Task: estimate the HSE06 result for monoclinic Zr9O10 in Cm, #8.
Answer: calculated band gap 0.4 eV